Relaxed structures from a DFT study of these cases:
- a Si vacancy with added 2 H near the interface of amorphous SiO2 on amorphous InGaZnO4
- a Si vacancy near the interface of amorphous SiO2 on amorphous InGaZnO4

They can include metastable forms and reference structures, such as a clean host or a free molecule. Learned potentials proposed many of the starting structures, and made any amorphous part.

A periodic cell (Ga20H2In20O150Si34Zn20, charge +1, net moment 1 μB), relaxed in r2SCAN:
246
Lattice="11 0 0 0 11 0 0 0 26.3236" pbc="T T T"
O 4.785 10.319 0.031
Si 9.341 10.109 0.073
O 7.647 9.998 0.158
O 9.794 0.576 0.417
O 6.745 1.919 0.439
O 1.567 7.515 0.513
Zn 8.864 2.164 0.608
O 4.658 3.778 0.58
Zn 0.475 5.819 0.556
Ga 6.302 0.178 0.732
O 2.181 2.548 0.724
O 2.14 10.465 0.827
In 5.417 5.828 0.919
O 9.571 6.066 0.974
O 6.652 7.502 1.141
O 10.025 9.065 1.142
In 8.646 7.605 1.879
Ga 0.925 8.76 1.891
Zn 3.02 3.914 1.978
O 9.057 3.303 2.144
In 1.926 1.052 2.193
O 1.09 4.787 2.179
O 6.057 10.809 2.494
O 4.307 5.454 2.677
Zn 4.633 9.413 2.715
Ga 10.701 3.672 2.826
O 2.722 8.495 2.835
O 10.96 7.542 3.091
O 5.987 2.889 3.16
O 0.728 10.276 3.161
O 0.455 2.067 3.287
O 3.15 2.556 3.438
Zn 7.853 2.581 3.429
O 3.529 10.968 3.356
O 8.152 8.578 3.644
Zn 3.676 7.03 3.748
Ga 5.561 4.559 3.787
Zn 7.46 10.348 3.818
O 7.015 5.687 3.897
Zn 0.82 5.97 3.861
In 5.051 1.251 4.04
Ga 2.26 9.878 4.145
O 8.546 0.926 4.166
O 5.133 8.272 4.29
O 10.35 4.625 4.437
In 10.627 0.663 4.605
Zn 6.851 7.466 4.848
In 9.949 8.254 4.784
O 2.404 6.208 4.955
Ga 2.531 2.225 5.16
O 6.253 10.942 5.287
O 1.694 0.583 5.422
O 4.773 4.617 5.445
In 8.398 4.984 5.359
O 7.298 3.208 5.558
O 2.61 9.085 5.722
O 10.083 10.015 5.775
O 4.202 1.851 5.944
O 8.605 6.992 5.854
Zn 5.099 9.404 5.969
O 1.813 3.623 6.141
O 0.202 7.165 6.128
O 10.129 1.939 6.235
Zn 10.865 3.738 6.21
In 7.943 1.262 6.301
Ga 3.134 4.976 6.264
Ga 1.945 7.562 6.49
Ga 5.632 3.549 6.755
O 6.217 8.019 6.959
O 9.488 4.815 7.263
In 2.059 10.561 7.287
O 3.163 6.472 7.405
Ga 9.967 6.702 7.465
O 6.168 1.894 7.568
O 4.252 10.18 7.569
Ga 4.567 1 7.735
O 6.566 4.935 7.695
Zn 9.904 9.982 7.706
O 3.942 3.976 7.807
O 7.894 10.697 7.87
Zn 5.32 6.544 8.01
Ga 7.45 8.84 8.055
Zn 10.508 1.79 8.231
O 1.642 8.677 8.209
O 9.197 8.221 8.263
O 0.325 0.049 8.418
O 2.812 1.314 8.396
O 8.614 2.225 8.357
Ga 2.519 3.126 8.592
Ga 7.966 3.995 8.572
O 0.351 6.233 8.742
O 0.681 3.32 8.832
Ga 7.109 1.179 9.225
In 2.259 7.019 9.384
O 4.434 7.55 9.49
Ga 10.762 4.749 9.613
O 5.189 0.644 9.651
In 4.789 9.57 9.744
O 8.915 4.994 9.845
O 6.844 8.895 9.805
O 6.843 3.074 9.885
Zn 0.912 9.652 9.93
O 3.311 3.139 10.374
Zn 5.166 3.836 10.409
O 2.881 10.127 10.729
O 6.1 5.659 10.831
O 3.159 5.765 10.762
O 10.299 10.256 10.816
O 7.737 0.506 10.878
In 3.14 1.139 10.912
O 1.349 8.069 11.119
In 8.382 9.456 11.107
Ga 7.914 5.785 11.219
O 9.764 2.485 11.333
O 0.389 4.986 11.348
Ga 4.663 6.713 11.286
Zn 2.238 4.29 11.563
Ga 10.549 0.864 11.709
O 8.862 7.304 11.694
In 7.751 2.438 11.757
O 1.254 1.567 11.88
O 4.712 8.499 12.022
O 5.666 2.692 12.196
In 0.191 6.904 12.371
Zn 10.259 3.925 12.57
O 7.896 4.475 12.566
In 2.633 8.951 12.689
O 3.59 1.334 13.035
O 4.462 5.633 13.113
O 7.512 9.32 13.19
O 9.871 0.063 13.325
Si 5.108 1.729 13.44
Ga 5.639 9.37 13.425
O 5.916 0.298 13.455
O 2.295 4.192 13.508
O 2.154 6.896 13.486
O 10.416 8.435 13.644
In 6.09 4.401 13.669
O 10.153 5.624 13.688
Zn 8.583 7.723 13.705
O 1.355 10.244 13.721
Zn 7.887 0.143 13.92
In 1.764 2.065 13.912
O 6.776 6.625 13.921
O 8.151 2.057 14.011
Si 3.032 5.594 13.954
O 10.74 2.797 14.103
Si 10.818 9.941 14.077
O 5.875 7.46 14.415
O 4.042 9.36 14.454
O 5.311 2.763 14.664
Si 9.369 2.6 14.95
Si 9.78 5.447 15.241
O 8.911 4.094 15.478
O 3.409 5.617 15.539
O 8.85 6.781 15.561
O 10.369 10.109 15.644
O 2.149 1.995 15.87
H 6.195 6.947 16.027
Si 4.067 9.745 16.05
O 0.107 5.439 16.129
O 9.693 1.633 16.206
O 5.391 10.674 16.18
H 8.186 6.819 16.283
O 7.9 10.811 16.359
Si 9.511 0.074 16.605
O 2.758 10.512 16.567
O 6.524 6.981 16.941
O 4.344 8.464 16.979
Si 2.46 1.038 17.098
O 4.559 3.822 17.063
Si 3.55 5.07 17.061
Si 6.523 0.212 17.186
O 6.337 1.803 17.379
O 2.086 4.72 17.666
Si 0.601 5.365 17.655
Si 4.998 2.55 17.945
Si 5.221 7.425 17.85
O 3.775 1.496 17.952
O 4.245 6.159 18.045
O 1.23 1.009 18.148
O 9.906 10.789 18.129
O 0.64 6.893 18.203
O 10.547 4.503 18.524
O 6.495 10.502 18.635
Si 10.915 0.714 19.017
O 5.832 8.045 19.219
O 10.045 2.04 19.334
O 5.374 3.051 19.439
O 2.627 8.081 19.522
Si 1.195 7.332 19.65
Si 10.318 3.547 19.812
Si 5.903 9.574 19.822
O 4.364 9.918 20.205
O 3.129 3.942 20.445
O 0.192 8.351 20.407
O 0.313 10.982 20.385
O 1.391 5.992 20.517
O 0.653 3.497 20.706
Si 4.711 3.812 20.689
O 9.096 4.105 20.732
O 5.266 5.329 20.849
Si 3.355 8.799 20.787
Si 1.792 4.546 21.093
O 6.73 9.762 21.186
Si 0.628 9.673 21.261
O 2.204 9.547 21.635
O 4.095 7.651 21.67
Si 5.037 6.392 22.048
O 4.97 2.991 22.051
Si 8.822 3.951 22.321
O 6.51 6.931 22.387
O 7.545 3.01 22.574
O 10.848 9.765 22.649
O 1.934 4.735 22.683
Si 6.773 10.34 22.727
O 6.085 0.801 22.848
O 8.92 8.014 22.841
Si 6.113 2.397 23.02
O 10.174 3.412 23.016
O 8.359 10.586 23.014
O 8.542 5.391 23.073
Si 7.859 6.876 23.234
O 4.385 5.583 23.317
Si 9.457 9.463 23.369
O 6.13 9.327 23.786
Si 2.933 5.085 23.89
O 5.77 2.837 24.544
Si 10.591 3.442 24.587
O 2.373 6.377 24.709
O 0.765 2.359 24.822
O 2.989 3.726 24.785
O 7.573 6.939 24.837
O 9.719 9.465 24.955
O 3.019 0.951 25.133
O 2.844 9.117 25.075
O 10.929 4.937 25.167
O 9.155 3.178 25.335
Si 2.272 2.397 25.431
In 8.718 5.273 25.632
In 6.192 8.481 25.626
Si 2.765 7.603 25.701
Si 3.177 10.502 25.897
Si 5.958 3.221 26.106
O 4.318 7.303 26.175
O 6.882 4.568 26.295

A periodic cell (Ga20H2In20O150Si34Zn20), relaxed in r2SCAN:
246
Lattice="11 0 0 0 11 0 0 0 26.3236" pbc="T T T"
O 4.796 10.318 0.015
Si 9.34 10.097 0.071
O 7.648 9.989 0.157
O 9.792 0.569 0.398
O 6.747 1.911 0.435
O 1.568 7.511 0.519
Zn 8.865 2.154 0.624
O 4.66 3.772 0.574
Zn 0.479 5.811 0.567
Ga 6.305 0.172 0.735
O 2.187 2.546 0.723
O 2.156 10.473 0.827
In 5.421 5.818 0.93
O 9.576 6.059 0.975
O 6.665 7.485 1.139
O 10.025 9.058 1.143
In 8.656 7.593 1.896
Ga 0.926 8.745 1.913
Zn 3.01 3.913 1.991
O 9.038 3.299 2.15
In 1.931 1.05 2.199
O 1.082 4.78 2.184
O 6.06 10.795 2.492
O 4.3 5.445 2.676
Zn 4.636 9.404 2.737
Ga 10.687 3.667 2.829
O 2.717 8.49 2.842
O 5.975 2.879 3.148
O 10.945 7.53 3.096
O 0.732 10.269 3.158
O 0.43 2.049 3.259
O 3.138 2.542 3.433
O 3.536 10.959 3.361
Zn 7.846 2.583 3.458
O 8.149 8.572 3.648
Ga 5.553 4.545 3.792
Zn 3.67 7.022 3.76
Zn 7.462 10.34 3.826
O 7.005 5.677 3.898
Zn 0.802 5.958 3.888
In 5.057 1.243 4.048
O 8.547 0.915 4.169
Ga 2.259 9.883 4.157
O 5.13 8.259 4.298
O 10.331 4.618 4.432
In 10.63 0.66 4.61
In 9.941 8.246 4.8
Zn 6.846 7.455 4.866
O 2.397 6.207 4.954
Ga 2.543 2.223 5.17
O 6.25 10.925 5.287
O 1.704 0.578 5.415
O 4.758 4.607 5.442
In 8.377 4.973 5.379
O 7.292 3.184 5.533
O 2.605 9.079 5.726
O 8.595 6.984 5.848
O 10.102 10.008 5.779
O 4.218 1.859 5.943
Zn 5.098 9.391 5.99
O 1.798 3.633 6.094
O 0.198 7.146 6.126
O 10.134 1.933 6.235
Zn 10.862 3.735 6.215
In 7.948 1.255 6.314
Ga 3.119 4.974 6.271
Ga 1.936 7.564 6.509
Ga 5.597 3.523 6.758
O 6.222 8.004 6.965
O 9.49 4.808 7.248
In 2.066 10.557 7.299
O 3.155 6.469 7.406
Ga 9.976 6.684 7.479
O 6.166 1.878 7.57
O 4.25 10.166 7.578
O 6.565 4.914 7.665
Zn 9.913 9.974 7.718
Ga 4.574 0.977 7.773
O 3.919 3.968 7.799
O 7.902 10.686 7.863
Zn 5.327 6.53 8.041
Ga 7.452 8.832 8.065
Zn 10.512 1.791 8.245
O 9.202 8.212 8.247
O 1.63 8.67 8.209
O 8.613 2.221 8.346
O 0.329 0.05 8.414
O 2.817 1.314 8.377
Ga 2.532 3.113 8.642
Ga 7.947 3.983 8.584
O 0.357 6.215 8.742
O 0.688 3.32 8.836
Ga 7.113 1.171 9.238
In 2.262 7.019 9.396
O 4.434 7.54 9.495
Ga 10.757 4.741 9.633
O 5.199 0.624 9.663
O 8.907 5.006 9.818
O 6.864 8.889 9.813
In 4.806 9.549 9.819
O 6.838 3.058 9.88
Zn 0.932 9.664 9.957
O 3.318 3.119 10.404
Zn 5.181 3.823 10.492
O 3.162 5.737 10.739
O 2.88 10.142 10.749
O 6.107 5.653 10.8
O 10.316 10.272 10.819
O 7.753 0.5 10.874
In 3.17 1.138 11.01
O 1.354 8.064 11.121
In 8.405 9.446 11.132
Ga 7.917 5.804 11.219
O 9.778 2.487 11.321
Ga 4.663 6.682 11.323
O 0.367 4.991 11.366
Zn 2.219 4.297 11.574
Ga 10.563 0.876 11.729
O 8.91 7.301 11.652
In 7.76 2.43 11.764
O 1.269 1.574 11.919
O 4.703 8.492 12.001
O 5.691 2.702 12.2
In 0.146 6.928 12.37
O 7.963 4.459 12.524
Zn 10.183 3.961 12.587
In 2.641 8.935 12.716
O 3.61 1.416 13.104
O 4.438 5.627 13.078
O 7.535 9.327 13.146
O 9.867 0.075 13.327
O 5.904 0.307 13.504
Si 5.156 1.771 13.48
O 2.273 4.217 13.516
O 2.139 6.906 13.492
Ga 5.672 9.198 13.491
O 10.357 8.437 13.65
In 6.165 4.532 13.722
O 10.142 5.654 13.724
O 1.333 10.212 13.713
O 6.854 6.589 13.808
Zn 8.528 7.668 13.753
Zn 7.852 0.144 13.881
In 1.76 2.125 13.941
Si 3.031 5.611 13.947
O 8.161 2.057 14.009
O 10.729 2.817 14.104
Si 10.794 9.934 14.073
O 5.92 7.527 14.457
O 4.021 9.377 14.456
O 5.389 2.851 14.664
Si 9.363 2.609 14.957
Si 9.78 5.46 15.279
O 8.9 4.102 15.486
O 3.416 5.617 15.53
O 10.368 10.118 15.646
O 8.919 6.797 15.69
O 2.132 2.032 15.904
H 6.286 7.292 15.871
Si 4.048 9.752 16.048
O 0.141 5.372 16.126
O 9.686 1.639 16.215
O 5.375 10.672 16.208
H 8.153 6.796 16.312
O 7.895 10.808 16.376
Si 9.504 0.077 16.601
O 2.741 10.535 16.559
O 6.545 7.102 16.841
O 4.298 8.481 16.999
Si 2.454 1.051 17.109
O 4.561 3.809 17.058
Si 3.586 5.083 17.051
Si 6.52 0.207 17.192
O 6.338 1.8 17.384
O 2.129 4.753 17.692
Si 0.625 5.345 17.651
Si 5.266 7.445 17.784
Si 4.999 2.545 17.942
O 3.773 1.495 17.966
O 4.324 6.156 18.016
O 9.909 10.788 18.127
O 1.233 1.018 18.174
O 0.616 6.875 18.203
O 10.585 4.47 18.532
O 6.496 10.518 18.654
Si 10.912 0.704 19.022
O 5.842 8.042 19.193
O 10.039 2.023 19.362
O 5.375 3.045 19.441
O 2.612 8.051 19.519
Si 1.176 7.313 19.644
Si 10.334 3.531 19.821
Si 5.901 9.558 19.809
O 4.359 9.895 20.198
O 0.18 8.336 20.408
O 0.308 10.964 20.389
O 3.135 3.951 20.459
O 1.365 5.978 20.523
O 0.663 3.473 20.727
Si 4.717 3.804 20.689
O 9.112 4.103 20.736
Si 3.351 8.774 20.772
O 5.287 5.313 20.858
Si 1.79 4.541 21.101
O 6.717 9.741 21.186
Si 0.627 9.655 21.258
O 2.203 9.522 21.628
O 4.092 7.63 21.662
Si 5.043 6.381 22.046
O 4.972 2.976 22.051
Si 8.825 3.941 22.321
O 6.51 6.928 22.393
O 7.55 2.997 22.568
O 1.932 4.74 22.691
O 10.854 9.748 22.653
Si 6.773 10.323 22.721
O 6.091 0.788 22.848
O 8.926 7.998 22.838
Si 6.117 2.384 23.017
O 10.172 3.402 23.025
O 8.361 10.569 23.003
O 8.539 5.379 23.074
Si 7.861 6.865 23.235
O 4.388 5.576 23.319
Si 9.459 9.448 23.366
O 6.136 9.316 23.79
Si 2.937 5.084 23.894
O 5.777 2.828 24.54
Si 10.594 3.435 24.595
O 2.381 6.376 24.717
O 0.771 2.355 24.823
O 2.994 3.722 24.784
O 7.58 6.931 24.838
O 9.714 9.449 24.953
O 3.026 0.95 25.126
O 2.847 9.113 25.08
O 10.933 4.932 25.17
O 9.162 3.171 25.348
Si 2.279 2.394 25.433
In 8.721 5.266 25.639
In 6.198 8.473 25.633
Si 2.769 7.601 25.71
Si 3.186 10.502 25.896
Si 5.961 3.214 26.103
O 4.322 7.301 26.186
O 6.883 4.562 26.289

A periodic cell (Ga20H2In20O150Si34Zn20), relaxed in r2SCAN:
246
Lattice="11 0 0 0 11 0 0 0 26.3236" pbc="T T T"
O 4.792 10.31 0.015
Si 9.333 10.08 0.089
O 7.641 9.97 0.166
O 9.78 0.556 0.405
O 6.745 1.897 0.434
O 1.561 7.495 0.52
Zn 8.864 2.151 0.626
O 4.656 3.752 0.581
Zn 0.46 5.797 0.591
Ga 6.303 0.156 0.735
O 2.183 2.529 0.732
O 2.152 10.46 0.818
In 5.414 5.805 0.926
O 9.554 6.042 0.987
O 6.658 7.475 1.14
O 10.015 9.046 1.167
In 8.643 7.585 1.905
Ga 0.931 8.723 1.916
Zn 3.007 3.898 1.994
In 1.922 1.023 2.204
O 9.05 3.25 2.192
O 1.069 4.749 2.2
O 6.068 10.775 2.494
O 4.318 5.418 2.681
Zn 4.639 9.38 2.737
O 2.732 8.467 2.84
Ga 10.697 3.627 2.871
O 10.964 7.487 3.09
O 0.751 10.254 3.139
O 6.008 2.852 3.17
O 0.447 2.019 3.307
O 3.532 10.942 3.344
O 3.144 2.549 3.453
Zn 7.868 2.505 3.49
O 8.168 8.554 3.678
Ga 5.567 4.522 3.795
Zn 3.679 7 3.759
O 7.028 5.638 3.922
Zn 0.804 5.92 3.918
Zn 7.426 10.3 3.87
In 5.055 1.215 4.026
O 8.565 0.842 4.237
Ga 2.26 9.858 4.159
O 5.151 8.221 4.29
O 10.373 4.537 4.51
In 10.652 0.629 4.66
In 9.966 8.195 4.796
O 2.428 6.143 4.935
Zn 6.85 7.412 4.896
Ga 2.578 2.221 5.189
O 6.188 10.894 5.289
O 1.757 0.574 5.4
In 8.409 4.941 5.393
O 4.779 4.59 5.458
O 7.299 3.153 5.579
O 2.653 9.026 5.714
O 10.527 9.87 5.776
O 4.278 1.898 5.93
O 8.607 6.96 5.857
Zn 5.063 9.327 5.996
O 0.202 7.018 6.097
O 10.117 1.879 6.31
O 1.881 3.574 6.278
Zn 10.886 3.672 6.345
Ga 3.169 4.993 6.288
In 7.936 1.24 6.37
Ga 1.903 7.54 6.515
Ga 5.648 3.513 6.747
O 6.24 7.965 6.977
O 9.461 4.78 7.298
In 2.017 10.505 7.263
O 3.038 6.408 7.437
Ga 10 6.64 7.498
O 6.161 1.839 7.625
O 4.257 10.16 7.582
O 8.144 10.542 7.56
Ga 4.532 0.98 7.695
O 6.608 4.921 7.658
Zn 10.025 9.854 7.664
O 4.022 3.92 7.912
Ga 7.518 8.85 7.965
O 2.764 1.286 8.213
O 1.577 8.633 8.176
Zn 10.387 1.681 8.339
Zn 5.643 6.599 8.341
O 9.224 8.136 8.287
O 0.333 0.014 8.46
O 8.521 2.231 8.471
Ga 2.414 3.057 8.466
Ga 7.971 4.038 8.619
O 0.574 3.274 8.748
O 0.362 6.172 8.763
Ga 6.882 1.437 9.42
In 2.276 6.973 9.388
O 4.355 7.638 9.468
O 5.067 0.714 9.697
Ga 10.769 4.697 9.655
O 6.85 9.07 9.686
In 4.758 9.618 9.757
O 6.659 3.285 9.917
Zn 4.874 4.103 9.867
O 8.935 4.96 9.929
Zn 0.925 9.668 9.974
O 3.148 3.057 10.26
O 6.239 6.062 10.443
O 3.445 5.58 10.552
O 2.826 10.156 10.735
O 10.293 10.323 10.827
O 7.697 0.675 10.906
In 3.154 1.152 10.989
In 8.368 9.563 11.027
O 1.389 8.021 11.089
Ga 7.91 5.908 11.222
O 0.537 5.001 11.307
Ga 4.74 6.753 11.29
O 9.766 2.566 11.402
Zn 2.367 4.287 11.538
O 8.94 7.375 11.656
Ga 10.532 0.915 11.754
In 7.736 2.677 11.818
O 1.243 1.589 11.934
O 4.697 8.553 11.968
O 5.684 2.627 12.284
In 0.115 6.93 12.33
Zn 10.599 3.858 12.614
O 7.636 4.68 12.582
In 2.652 8.942 12.71
O 4.429 5.69 13.01
O 7.573 9.433 13.021
O 3.608 1.272 13.073
O 9.916 0.095 13.36
O 2.132 6.897 13.444
Ga 5.723 9.211 13.434
Si 5.136 1.67 13.502
O 2.335 4.172 13.477
O 5.902 0.224 13.551
O 10.228 5.519 13.611
O 10.438 8.454 13.644
O 6.509 7.33 13.729
Zn 8.534 7.8 13.706
Zn 7.88 0.224 13.768
In 5.954 4.415 13.806
O 1.394 10.243 13.755
Si 3.022 5.611 13.905
In 1.813 1.963 13.972
O 8.204 2.106 13.984
Si 10.842 9.946 14.098
O 10.832 2.736 14.18
O 4.142 9.205 14.49
O 5.253 2.708 14.742
O 6.261 6.38 14.812
Si 9.413 2.607 14.965
Si 9.684 5.522 15.148
H 7.212 6.419 15.24
O 8.641 6.726 15.355
O 8.955 4.09 15.455
O 3.425 5.588 15.483
O 10.398 10.113 15.665
O 2.194 1.752 15.913
O 10.984 5.613 16.107
Si 4.225 9.619 16.076
O 9.674 1.625 16.227
O 5.402 10.722 16.187
O 7.911 10.782 16.416
Si 9.513 0.064 16.618
O 2.889 10.285 16.692
O 4.772 8.359 16.907
Si 3.505 5.075 17.029
O 4.464 3.788 17.095
Si 6.536 0.219 17.205
Si 2.546 0.834 17.155
H 7.502 6.848 17.298
O 6.358 1.815 17.406
O 6.647 6.429 17.44
O 2.003 4.768 17.564
Si 0.53 5.446 17.596
Si 4.99 2.529 17.948
Si 5.354 7.263 17.939
O 3.83 1.404 17.991
O 4.164 6.169 18.033
O 9.92 10.774 18.144
O 1.324 0.812 18.219
O 0.628 6.945 18.219
O 10.517 4.564 18.506
O 6.478 10.491 18.652
Si 10.948 0.673 19.026
O 10.142 2.057 19.254
O 5.796 8.033 19.315
O 5.37 3.052 19.44
O 2.623 8.14 19.526
Si 1.207 7.361 19.654
Si 10.328 3.566 19.762
Si 5.892 9.577 19.848
O 4.367 9.953 20.263
O 3.119 3.918 20.447
O 0.196 8.353 20.442
O 1.449 6.025 20.517
O 0.24 10.991 20.451
O 0.637 3.548 20.693
Si 4.705 3.811 20.682
O 9.086 4.049 20.706
O 5.229 5.341 20.841
Si 3.347 8.829 20.807
Si 1.798 4.566 21.084
O 6.742 9.774 21.203
Si 0.614 9.678 21.296
O 4.062 7.662 21.694
O 2.194 9.576 21.657
O 4.981 3 22.05
Si 5.013 6.401 22.044
Si 8.826 3.93 22.299
O 6.491 6.93 22.38
O 7.555 2.987 22.578
O 1.933 4.734 22.68
O 10.849 9.74 22.697
Si 6.773 10.336 22.744
O 8.903 8.003 22.841
O 6.08 0.796 22.868
Si 6.115 2.393 23.021
O 10.172 3.408 23.021
O 8.535 5.38 23.028
O 8.357 10.577 23.054
Si 7.845 6.856 23.216
O 4.379 5.582 23.319
Si 9.447 9.44 23.394
O 6.123 9.318 23.796
Si 2.929 5.079 23.89
O 5.774 2.84 24.543
Si 10.586 3.437 24.593
O 2.368 6.368 24.714
O 0.762 2.357 24.831
O 2.983 3.72 24.788
O 7.559 6.904 24.822
O 9.704 9.412 24.981
O 3.019 0.944 25.125
O 2.846 9.101 25.077
O 10.919 4.934 25.175
O 9.156 3.167 25.349
Si 2.272 2.388 25.438
In 8.712 5.264 25.635
In 6.191 8.46 25.629
Si 2.761 7.589 25.708
Si 3.182 10.493 25.891
Si 5.959 3.203 26.109
O 4.314 7.286 26.186
O 6.885 4.547 26.311

A periodic cell (Ga20H2In20O150Si34Zn20), relaxed in r2SCAN:
246
Lattice="11 0 0 0 11 0 0 0 26.3236" pbc="T T T"
O 4.811 10.322 0
Si 9.349 10.103 0.071
O 7.657 9.993 0.161
O 9.801 0.572 0.408
O 6.756 1.914 0.433
O 1.578 7.512 0.517
Zn 8.872 2.158 0.627
O 4.671 3.772 0.57
Zn 0.487 5.811 0.568
Ga 6.312 0.174 0.737
O 2.196 2.551 0.723
O 2.175 10.479 0.828
In 5.428 5.818 0.924
O 9.582 6.059 0.974
O 6.674 7.483 1.131
O 10.035 9.055 1.133
In 8.663 7.596 1.892
Ga 0.93 8.742 1.915
Zn 3.012 3.916 1.994
In 1.934 1.052 2.2
O 9.038 3.302 2.154
O 1.084 4.781 2.187
O 6.059 10.794 2.493
O 4.303 5.446 2.672
Zn 4.636 9.405 2.747
Ga 10.688 3.668 2.833
O 2.72 8.491 2.846
O 5.974 2.877 3.149
O 10.946 7.532 3.097
O 0.734 10.27 3.155
O 0.431 2.049 3.26
O 3.138 2.544 3.436
O 3.537 10.96 3.369
Zn 7.846 2.584 3.46
O 8.151 8.573 3.643
Ga 5.552 4.544 3.791
Zn 3.671 7.021 3.762
Zn 7.463 10.341 3.827
O 7.005 5.674 3.896
Zn 0.8 5.959 3.893
In 5.058 1.243 4.055
O 8.546 0.916 4.171
Ga 2.257 9.884 4.161
O 5.132 8.257 4.307
O 10.332 4.618 4.436
In 10.627 0.662 4.612
In 9.938 8.247 4.802
Zn 6.848 7.454 4.863
O 2.398 6.206 4.955
Ga 2.54 2.223 5.171
O 6.252 10.924 5.291
O 1.699 0.579 5.418
O 4.757 4.604 5.442
In 8.376 4.972 5.381
O 7.289 3.184 5.535
O 2.596 9.078 5.729
O 8.587 6.985 5.845
O 10.094 10.011 5.78
O 4.212 1.854 5.947
Zn 5.106 9.389 6
O 1.798 3.632 6.1
O 0.193 7.142 6.125
O 10.128 1.935 6.237
Zn 10.861 3.738 6.224
In 7.946 1.256 6.32
Ga 3.12 4.975 6.274
Ga 1.93 7.562 6.512
Ga 5.6 3.525 6.761
O 6.221 8.008 6.988
O 9.484 4.809 7.25
In 2.063 10.556 7.301
O 3.146 6.468 7.411
Ga 9.97 6.682 7.482
O 6.165 1.881 7.572
O 4.244 10.169 7.578
O 6.564 4.912 7.672
Zn 9.907 9.975 7.721
Ga 4.573 0.981 7.773
O 3.92 3.968 7.8
O 7.896 10.689 7.878
Zn 5.333 6.527 8.06
Ga 7.451 8.833 8.09
Zn 10.508 1.792 8.246
O 9.201 8.211 8.248
O 1.62 8.669 8.21
O 0.326 0.052 8.412
O 2.815 1.315 8.389
O 8.611 2.22 8.356
Ga 2.526 3.119 8.638
Ga 7.94 3.982 8.6
O 0.349 6.212 8.742
O 0.682 3.323 8.832
Ga 7.115 1.16 9.25
In 2.246 7.018 9.401
O 4.423 7.545 9.501
Ga 10.746 4.74 9.639
O 5.199 0.622 9.662
O 8.898 5.016 9.826
O 6.862 8.894 9.839
In 4.799 9.55 9.808
O 6.833 3.049 9.887
Zn 0.911 9.657 9.956
O 3.312 3.124 10.401
Zn 5.175 3.828 10.483
O 3.154 5.74 10.736
O 2.869 10.133 10.738
O 6.1 5.662 10.773
O 10.295 10.277 10.807
O 7.745 0.494 10.9
In 3.139 1.135 10.979
O 1.326 8.059 11.125
Ga 7.904 5.816 11.232
In 8.4 9.431 11.181
O 9.767 2.505 11.322
Ga 4.658 6.681 11.32
O 0.366 4.992 11.363
Zn 2.212 4.299 11.573
Ga 10.543 0.884 11.711
O 8.885 7.313 11.684
In 7.755 2.432 11.775
O 1.252 1.575 11.898
O 4.697 8.506 12.007
O 5.676 2.711 12.201
In 0.11 6.924 12.382
O 7.93 4.462 12.525
Zn 10.193 3.966 12.606
In 2.615 8.927 12.702
O 3.591 1.397 13.079
O 4.423 5.596 13.054
O 7.512 9.317 13.226
O 9.859 0.079 13.313
Ga 5.639 9.328 13.441
O 5.898 0.315 13.468
Si 5.126 1.772 13.461
O 2.26 4.205 13.519
O 2.139 6.904 13.484
O 10.364 8.464 13.64
In 6.147 4.494 13.721
O 10.135 5.636 13.718
O 6.79 6.574 13.739
O 1.343 10.239 13.708
Zn 7.866 0.149 13.919
In 1.742 2.104 13.931
Si 3.021 5.602 13.934
Zn 8.53 7.68 13.9
O 8.148 2.057 14.02
O 10.721 2.792 14.102
Si 10.802 9.954 14.066
O 5.827 7.475 14.364
O 4.026 9.391 14.454
O 5.356 2.824 14.666
Si 9.354 2.632 14.964
Si 9.692 5.536 15.285
H 6.065 7.349 15.363
O 8.877 4.114 15.467
O 3.438 5.629 15.511
O 10.386 10.152 15.639
O 8.785 6.8 15.669
O 2.148 1.986 15.888
Si 4.069 9.756 16.048
O 0.075 5.41 16.123
O 9.678 1.665 16.229
O 5.385 10.697 16.186
O 7.903 10.825 16.353
H 7.518 6.905 16.516
Si 9.513 0.099 16.599
O 2.758 10.5 16.595
O 6.511 7.021 16.7
Si 3.581 5.099 17.036
O 4.383 8.469 16.958
Si 2.46 1.029 17.111
O 4.528 3.805 17.055
Si 6.531 0.232 17.174
O 6.338 1.821 17.37
Si 0.59 5.374 17.629
O 2.113 4.811 17.663
Si 5.334 7.421 17.744
Si 4.991 2.549 17.935
O 3.778 1.484 17.967
O 4.366 6.158 17.989
O 9.904 10.796 18.126
O 1.235 1.008 18.171
O 0.578 6.893 18.212
O 10.594 4.469 18.531
O 6.518 10.535 18.632
Si 10.913 0.705 19.023
O 5.947 8.038 19.124
O 10.045 2.026 19.365
O 5.374 3.047 19.431
O 2.609 8.028 19.501
Si 1.162 7.312 19.645
Si 10.346 3.534 19.819
Si 5.94 9.547 19.773
O 4.385 9.849 20.129
O 0.188 8.345 20.421
O 0.312 10.969 20.392
O 3.147 3.98 20.45
O 1.349 5.98 20.53
O 0.677 3.468 20.724
Si 4.727 3.808 20.684
O 9.126 4.109 20.738
Si 3.366 8.758 20.737
O 5.32 5.308 20.855
Si 1.794 4.546 21.098
O 6.729 9.735 21.164
Si 0.65 9.662 21.259
O 4.116 7.623 21.63
O 2.235 9.531 21.596
O 4.975 2.973 22.043
Si 5.064 6.379 22.038
Si 8.837 3.948 22.321
O 6.527 6.932 22.392
O 7.554 3.012 22.566
O 1.942 4.739 22.688
O 10.893 9.751 22.664
Si 6.798 10.324 22.698
O 6.114 0.789 22.821
O 8.95 8.003 22.833
Si 6.126 2.384 23.007
O 10.18 3.403 23.027
O 8.39 10.572 22.962
O 8.555 5.386 23.076
Si 7.88 6.875 23.233
O 4.399 5.58 23.309
Si 9.483 9.457 23.356
O 6.172 9.322 23.778
Si 2.947 5.089 23.889
O 5.781 2.813 24.534
Si 10.605 3.438 24.596
O 2.392 6.383 24.709
O 0.783 2.359 24.822
O 3.005 3.73 24.783
O 7.599 6.943 24.835
O 9.716 9.469 24.946
O 3.038 0.956 25.124
O 2.855 9.119 25.078
O 10.945 4.935 25.169
Si 2.291 2.4 25.433
O 9.175 3.173 25.351
In 8.73 5.27 25.634
In 6.211 8.48 25.626
Si 2.778 7.606 25.707
Si 3.199 10.508 25.893
Si 5.968 3.213 26.094
O 4.332 7.305 26.18
O 6.888 4.565 26.267
